Calculated properties

DFT-r2SCAN gives C replacing As next to a vacant As site (C_As–Va_As) in B3 AlAs (charge 0, Cs symmetry, local vibrational mode: the 7th highest of 11 found about its light atoms, mostly of atoms other than the defect's C, in a phonon gap) (remark: the defect has a further local mode, which wasn't calculated) a fractional contribution to the mode's kinetic energy from the larger contributor of 2 aluminum atoms 2.04 Å from the defect's carbon of 0.30, a fractional contribution to the mode's kinetic energy from the smaller contributor of 2 aluminum atoms 2.04 Å from the defect's carbon of 0.29, a fraction of the mode's kinetic energy on one Al atom 1.96 Å from the defect C atom of 0.07, a mode kinetic energy fraction on the larger contributor of 2 nearby As atoms of 0.04 and a fraction of the mode's kinetic energy on a nearby As atom (smaller contribution of 2 such atoms) of 0.04.

DFT-r2SCAN predicts that Ca replacing Ga next to Si replacing Ga (Ca_Ga–Si_Ga) in hexagonal GaN (charge 0, C1 symmetry, local vibrational mode: the 6th highest of 9, mostly of atoms other than the defect's Si, in a phonon gap) has a fraction of the mode's kinetic energy on one N atom 1.79 Å from the defect Si atom of 0.23, a fraction of the mode's kinetic energy on one N atom 1.72 Å from the defect Si atom of 0.21, a kinetic energy fraction of the mode localized on a N atom near the defect of 0.20, a fraction of the mode's kinetic energy on one N atom 1.78 Å from the defect Si atom of 0.11, a kinetic energy fraction of the mode localized on a Ca atom near the defect of 0.03 and a fraction of the mode's kinetic energy on one N atom 1.80 Å from the defect Si atom of 0.02.

DFT-r2SCAN predicts that P replacing Te next to a vacant Te site (P_Te–Va_Te) in ZnTe (F-43m, no. 216) (charge +1, Cs symmetry, local vibrational mode: the 3rd highest of 4, mainly a stretch of Zn-P) has a fraction of the mode's kinetic energy localized on the defect's P atom of 0.76, a fraction of the mode's kinetic energy on a Zn atom 2.34 Å from the defect's P atom of 0.17, a fraction of the mode's kinetic energy on a Zn atom 2.27 Å from the defect's P atom of 0.05 and an angle of the mode eigenvector to a ⟨111⟩ axis at the defect's phosphorus atom of 13 deg.

DFT-r2SCAN predicts that C replacing S next to W replacing Mo (C_S–W_Mo) in 2H-MoS2 (P63/mmc, no. 194) (2H polytype, at the measured lattice, charge 0, Cs symmetry, local vibrational mode: the 3rd highest of 3) has a fraction of the mode's kinetic energy localized on the defect's C atom of 0.86, a squared amplitude of the normalised mass-weighted eigenvector on a Mo atom 2.02 Å from the defect C, larger of 2 such values of 0.05, a lower of the kinetic energy distribution (KED) fractions for the 2 molybdenum atoms 2.02 Å from the defect's carbon of 0.04 and an angle between the c axis and the displacement of the defect C atom of 13 deg.

DFT-r2SCAN gives N replacing O next to W replacing In (N_O–W_In) in cubic In2O3 (charge +2, C1 symmetry, local vibrational mode: the 6th highest of 6, mostly of atoms other than the defect's N, in a phonon gap) (remark: may lie within the host's longitudinal optical band) a fraction of the mode's kinetic energy on one O atom 2.73 Å from the defect N atom of 0.10, a fraction of the mode's kinetic energy on one O atom 2.87 Å from the defect N atom of 0.09, a kinetic energy fraction of the mode localized on an In atom near the defect of 0.09, a fraction of the mode's kinetic energy localized on the defect's N atom of 0.09, a fraction of the mode's kinetic energy on one In atom 2.39 Å from the defect N atom of 0.06 and a fraction of the mode's kinetic energy on one O atom 2.65 Å from the defect N atom of 0.05.

DFT-r2SCAN predicts that Si on Hf's site next to Si on Hf's site in HfSiO4 (I41/amd) (charge +2, C1 symmetry, local vibrational mode: the 4th highest of 4 found about its light atoms, in a phonon gap) (remark: further local modes may be missing; may lie within the host's longitudinal optical band) has a kinetic energy fraction of the mode localized on a Si atom near the defect of 0.25, a mode kinetic energy fraction on one of the two defect Si atoms of 0.21, a fraction of the mode's kinetic energy on one O atom 1.61 Å from the defect Si atom of 0.17, a fraction of the mode's kinetic energy on one O atom 1.72 Å from the defect Si atom of 0.06, a fraction of the mode's kinetic energy on one O atom 1.64 Å from the defect Si atom of 0.04 and a fraction of the mode's kinetic energy on one O atom 1.60 Å from the defect Si atom of 0.02.

DFT-r2SCAN gives a vacancy of O next to interstitial H in alpha-quartz GeO2 (P3121) (charge -1, C2 symmetry, local vibrational mode: the 4th highest of 4, in a phonon gap) (remark: the structure may be metastable in r2SCAN) a fraction of the mode's kinetic energy on one O atom 0.97 Å from the defect H atom of 0.31, a fraction of the mode's kinetic energy localized on the defect's H atom of 0.31, a mode kinetic energy fraction on the larger contributor of 2 nearby O atoms of 0.08, a fraction of the mode's kinetic energy on a nearby O atom (smaller contribution of 2 such atoms) of 0.05 and an angle between the c axis and the displacement of the defect H atom of 42 deg.

DFT-r2SCAN gives Si replacing Zn next to a vacant Zn site (Si_Zn–Va_Zn) in wurtzite ZnO (P63mc, no. 186) (charge 0, C1 symmetry, local vibrational mode: the highest of 5 found about its light atoms, mainly a stretch of O-Si) (remark: further local modes may be missing) a fraction of the mode's kinetic energy on one O atom 1.62 Å from the defect Si atom of 0.56, a fraction of the mode's kinetic energy localized on the defect's Si atom of 0.41 and an angle between the c axis and the displacement of the defect Si atom of 67 deg.

DFT-r2SCAN gives Mg replacing Si next to P replacing C (Mg_Si–P_C) in 4H-SiC (4H polytype, charge +1, nearly C3v symmetry, local vibrational mode: the 2nd highest of 3, mostly of atoms other than the defect's Mg, in a phonon gap) (remark: the ground state's spin is unsure) a fraction of the mode's kinetic energy on a C atom 2.48 Å from the defect's Mg atom of 0.46, a fraction of the mode's kinetic energy on a C atom 2.04 Å from the defect's Mg atom of 0.14, a mode kinetic energy fraction on the larger contributor of 2 nearby Si atoms of 0.06, a fraction of the mode's kinetic energy on a C atom 2.08 Å from the defect's Mg atom of 0.04, a fraction of the mode's kinetic energy on a C atom 2.10 Å from the defect's Mg atom of 0.03 and a fraction of the mode's kinetic energy on a nearby Si atom (smaller contribution of 2 such atoms) of 0.03.

DFT-r2SCAN predicts that Hf on Y's site next to Si on Y's site in cubic Y2O3 (Ia-3) (charge -2, C1 symmetry, local vibrational mode: the only one found about its light atoms, mainly a stretch of O-Si) has a fraction of the mode's kinetic energy on one O atom 1.76 Å from the defect Si atom of 0.58 and a fraction of the mode's kinetic energy localized on the defect's Si atom of 0.18.

DFT-r2SCAN predicts that Al on Zn's site next to a vacancy of Zn in zinc-blende ZnSe (F-43m) (charge -1, Cs symmetry, local vibrational mode: the 2nd highest of 3, mainly a stretch of Se-Al) has a fraction of the mode's kinetic energy localized on the defect's Al atom of 0.81, a squared amplitude of the normalised mass-weighted eigenvector on a Se atom 2.43 Å from the defect Al, larger of 2 such values of 0.10, a lower of the kinetic energy distribution (KED) fractions for the 2 selenium atoms 2.43 Å from the defect's aluminum of 0.03 and an angle of the mode eigenvector to a ⟨111⟩ axis at the defect's aluminum atom of 15 deg.

DFT-r2SCAN gives C replacing As next to Se replacing As (C_As–Se_As) in zinc-blende GaAs (charge 0, Cs symmetry, local vibrational mode: the 2nd highest of 3) a fraction of the mode's kinetic energy localized on the defect's C atom of 0.94, a squared amplitude of the normalised mass-weighted eigenvector on a Ga atom 2.06 Å from the defect C, larger of 2 such values of 0.03, a lower of the kinetic energy distribution (KED) fractions for the 2 gallium atoms 2.06 Å from the defect's carbon of 0.03 and an angle of the mode eigenvector to a ⟨110⟩ axis at the defect's carbon atom of 0 deg.

DFT-r2SCAN predicts that C on O's site next to Si on Zr's site in monoclinic ZrO2 (P21/c) (charge +3, at a 3-fold site of O, C1 symmetry, local vibrational mode: the highest of 3, mainly a stretch of O-C) has a fraction of the mode's kinetic energy localized on the defect's C atom of 0.64, a fraction of the mode's kinetic energy on one O atom 1.33 Å from the defect C atom of 0.32 and a fraction of the mode's kinetic energy localized on the defect's Si atom of 0.02.

DFT-r2SCAN predicts that Si replacing La next to an O self-interstitial (Si_La–O_i) in hexagonal La2O3 (P-3m1, no. 164) (charge -1, at a 4-fold site of O, C1 but nearly Cs symmetry, local vibrational mode: the 3rd highest of 5) (remark: the structure may be metastable in r2SCAN) has a fraction of the mode's kinetic energy localized on the defect's Si atom of 0.44, a fractional contribution to the mode's kinetic energy from the larger contributor of 2 oxygen atoms 1.67 Å from the defect's silicon of 0.22, a fraction of the mode's kinetic energy on one O atom 1.68 Å from the defect Si atom of 0.22, a fractional contribution to the mode's kinetic energy from the smaller contributor of 2 oxygen atoms 1.67 Å from the defect's silicon of 0.10 and an angle between the c axis and the displacement of the defect Si atom of 84 deg.

DFT-r2SCAN predicts that N replacing Se (N_Se) in 2H-WSe2 (2H polytype, at the measured lattice, charge -1, C3v symmetry, local vibrational mode: the highest of 3, 2-fold degenerate) has a fraction of the mode's kinetic energy localized on the defect's N atom of 0.97.

DFT-r2SCAN gives P replacing Te next to P replacing Te (P_Te–P_Te) in zinc-blende CdTe (F-43m, no. 216) (charge +2, C1 symmetry, local vibrational mode: the highest of 7 found about its light atoms, shared by the defect's P and P) a modal KE fraction on the other defect P of 0.56, a mode kinetic energy fraction on one of the two defect P atoms of 0.44 and a vibration angle from a ⟨111⟩ direction for the other defect P atom of 21 deg.